Simulation summary

amorphous HfO2 with 6.7 OH per nm², (cyclopentadienyl)tris(dimethylamido)hafnium adsorbed on a full inhibitor layer of 1-hexyne (bound by BuCCH + OH* → C6H9* + H2O; 5.0 per nm²), less one molecule per cell,, 1.19 nm² cell, gas at 10 Pa | transition-state theory on rev-vdW-DF2//r²SCAN+rVV10 (remark: not checked against measurements; one patch of a glass that a learned potential made; with estimated vibrations) | log10 of the equilibrium fractional coverage by the intact molecule at 250 °C, ignoring reactions: -9.5
bare W(110), reaction [C6H5N]H* + Hf(OiPr)4 → [C6H5N]Hf(OiPr)3* + iPrOH (Hf(OiPr)4 = tetraisopropoxohafnium) at a full inhibitor layer of aniline (bound by aniline → C6H6N* + ½ H2; 2.7 per nm²), 1.48 nm² cell | r²SCAN+rVV10 (remark: an unconfirmed saddle) | H–O distance of the forming or breaking bond in the activated complex: 1.18 angstrom | Hf–N distance of the forming or breaking bond in the activated complex: 2.24 angstrom | N–H distance of the forming or breaking bond in the activated complex: 1.38 angstrom | Hf–O distance of the forming or breaking bond in the activated complex: 2.20 angstrom
TiN (100), bare, reaction C2H5S* → C2H5* + S* at a full inhibitor layer of diethyl disulfide (bound by Et2S2 → 2 C2H5S*; 2.8 per nm²), 1.78 nm² cell | transition-state theory on r²SCAN+rVV10 (remark: this method missed its lab check on layers' densities and losses; a lower path may exist; with estimated vibrations) | log10 of the forward-reaction A-factor (in 1/s) at 250 °C: 13.5 | log10 of the forward rate constant in s⁻¹ at 250 °C: -4.7
a-SiO2 with an OH site density of 4.1 sites/nm², reaction [C2H3O2]* + RuCpEt(CO)2 → [C2H3O2]Ru(C5H5)Et(CO)* + CO (RuCpEt(CO)2 = dicarbonyl(cyclopentadienyl)(ethyl)ruthenium) at a full inhibitor layer of acetic acid (bound by AcOH + OH* → C2H3O2* + H2O; 3.4 per nm²), less one molecule per cell,, 1.45 nm² cell | ωB97M-V//r²SCAN+rVV10 (remark: not checked against measurements; one patch of a glass that a learned potential made; the slab has a lower form) | reaction energy from the separated reactants to the adsorbed products: 0.73 eV | reaction energy from the separated reactants to the separated products: 0.95 eV